{"compound": "a-SiO₂ with a surface OH coverage of 4.1 per nm²", "system": "bis(ethylbenzene)molybdenum adsorbed on a full inhibitor layer of bis(dimethylamino)dimethylsilane (bound by SiMe2(NMe2)2 + H* → SiC4H12N* + C2H7N; 2.1 per nm²), simulation cell cross-section 1.45 nm²", "method": "optB88-vdW//r2SCAN+rVV10", "remark": "not checked against measurements; one patch of a glass that a learned potential made; the slab has a lower form", "molecular adsorption energy (negative if bound) [eV]": -1.06}
{"compound": "bare (110) face of tungsten", "system": "tetrakis(dimethylamido)molybdenum adsorbed on a full inhibitor layer of acetylacetone (enol) (bound by Hacac → C5H7O2* + ½ H2; 2.7 per nm²), less one molecule per cell,, simulation cell cross-section 1.48 nm²", "method": "optB88-vdW//r2SCAN+rVV10", "remark": "not checked against measurements; it binds more strongly between the inhibitors; its electronic state is in doubt", "molecular adsorption energy (negative if bound) [eV]": -1.26}
{"compound": "bare Cu(111)", "system": "HfCl4 adsorbed on a full inhibitor layer of hexafluoroacetylacetone (enol) (bound by Hhfac → C5HO2F6* + ½ H2; 2.7 per nm²), less one molecule per cell,, 1.48 nm² cell", "method": "rev-vdW-DF2//r2SCAN+rVV10", "remark": "not checked against measurements", "molecular adsorption energy (negative if bound) [eV]": -0.66}
{"compound": "TiN(100) (clean surface)", "system": "bis(tert-butylimido)bis(dimethylamido)molybdenum adsorbed on a full inhibitor layer of acetic acid (bound by AcOH → C2H3O2* + ½ H2; 5.6 per nm²), simulation cell cross-section 1.78 nm²", "method": "rev-vdW-DF2//r2SCAN+rVV10", "remark": "not checked against measurements; its electronic state is in doubt", "molecular adsorption energy (negative if bound) [eV]": -0.48}
{"compound": "amorphous Al2O3 with 7.2 OH per nm²", "system": "MoO2Cl2 adsorbed on a full inhibitor layer of butylphosphonic acid (bound by BuPO3H2 + OH* → PC4H10O3* + H2O; 5.4 per nm²), 1.11 nm² cell", "method": "ωB97M-V//r2SCAN+rVV10", "remark": "not checked against measurements; one patch of a glass that a learned potential made; the reference layer relaxed to a lower form; the slab has a lower form", "molecular adsorption energy (negative if bound) [eV]": -0.52}
{"compound": "β-Si3N4(0001) with 6.0 OH and 6.0 NH per nm², carrying the product of O-H* + MoO2Br2 → O-MoO2Br* + HBr", "system": "H2 adsorbed, simulation cell cross-section 1.50 nm²", "method": "HSE06-D3(BJ)//r2SCAN+rVV10", "remark": "not checked against measurements; the reference surface relaxed to a lower form; the slab has a lower form", "molecular adsorption energy (negative if bound) [eV]": -0.10}
{"compound": "dimerized Si(100)-(2×1) slab bearing one OH per dimer along one side of the row and one H per dimer along the other", "system": "butanethiol adsorbed, simulation cell cross-section 1.18 nm²", "method": "rev-vdW-DF2//r2SCAN+rVV10", "remark": "not checked against measurements", "molecular adsorption energy (negative if bound) [eV]": -0.65}
{"compound": "bare C54-TiSi2(001)", "system": "MoCl5 adsorbed on a full inhibitor layer of butanethiol (bound by BuSH → C4H9S* + H*; 5.1 per nm²), less one molecule per cell,, 1.57 nm² cell", "method": "r2SCAN+rVV10", "remark": "not checked against measurements; includes a rearrangement of the surface; the slab has a lower form", "molecular adsorption energy (negative if bound) [eV]": -2.34}
{"compound": "bare (0001) face of ruthenium", "system": "bis(ethylcyclopentadienyl)ruthenium adsorbed on a full inhibitor layer of pyridine (bound by pyridine → pyridine*; 2.5 per nm²), less one molecule per cell,, simulation cell cross-section 1.57 nm²", "method": "rev-vdW-DF2//r2SCAN+rVV10", "remark": "not checked against measurements", "molecular adsorption energy (negative if bound) [eV]": -1.06}
{"compound": "a-Ta₂O₅ with a surface OH coverage of 4.7 per nm²", "system": "H2O adsorbed on a full inhibitor layer of aniline (bound by aniline + OH* → C6H6N* + H2O; 3.9 per nm²), simulation cell cross-section 1.27 nm²", "method": "rev-vdW-DF2//r2SCAN+rVV10", "remark": "r2SCAN+rVV10 missed its lab check on layers' densities and losses; one patch of a glass that a learned potential made; the slab has a lower form", "molecular adsorption energy (negative if bound) [eV]": -0.79}
{"compound": "bare (110) face of molybdenum", "system": "MoCl5 adsorbed on a full inhibitor layer of phenol (bound by phenol → C6H5O* + ½ H2; 2.6 per nm²), less one molecule per cell,, simulation cell cross-section 1.54 nm²", "method": "optB88-vdW//r2SCAN+rVV10", "remark": "not checked against measurements", "molecular adsorption energy (negative if bound) [eV]": -5.66}
{"compound": "amorphous MoO3 with 4.1 OH per nm² (a model of molybdenum's native oxide)", "system": "MoO2Cl2 adsorbed on a full inhibitor layer of aniline (bound by aniline + OH* → C6H6N* + H2O; 2.7 per nm²), less one molecule per cell,, 1.46 nm² cell", "method": "optB88-vdW//r2SCAN+rVV10", "remark": "not checked against measurements; a structure isn't fully relaxed; one patch of a glass that a learned potential made", "molecular adsorption energy (negative if bound) [eV]": -1.14}
{"compound": "amorphous HfO2 with 6.7 OH per nm²", "system": "tetrakis(dimethylamido)hafnium adsorbed on a full inhibitor layer of hexanethiol (bound by HexSH + OH* → C6H13S* + H2O; 4.2 per nm²), less one molecule per cell,, 1.19 nm² cell", "method": "ωB97M-V//r2SCAN+rVV10", "remark": "not checked against measurements; one patch of a glass that a learned potential made; the reference layer relaxed to a lower form", "molecular adsorption energy (negative if bound) [eV]": -0.91}
{"compound": "bare Si₀.₅Ge₀.₅(100) in the p(2×2) buckled-dimer reconstruction", "system": "PCl3 adsorbed, simulation cell cross-section 1.22 nm²", "method": "rev-vdW-DF2//r2SCAN+rVV10", "remark": "not checked against measurements; one random arrangement of the alloy", "molecular adsorption energy (negative if bound) [eV]": -0.87}
{"compound": "OH-covered wurtzite CoO(0001) (5.7 bridging OH/nm²) as a model for the native oxide on Co", "system": "MoCl5 adsorbed on a full inhibitor layer of aniline (bound by aniline + OH* → C6H6N* + H2O; 3.6 per nm²), simulation cell cross-section 1.40 nm²", "method": "optB88-vdW//r2SCAN+rVV10", "remark": "not checked against measurements; includes a rearrangement of the surface; it binds more strongly between the inhibitors; the adsorbed precursor is ionized, so this holds only at about one per cell; this method nearly closes the oxide's gap", "molecular adsorption energy (negative if bound) [eV]": -1.82}
{"compound": "bare (0001) face of cobalt", "system": "aniline adsorbed, simulation cell cross-section 0.84 nm²", "method": "rev-vdW-DF2//r2SCAN+rVV10", "remark": "this method missed its lab check on desorption", "molecular adsorption energy (negative if bound) [eV]": -1.81}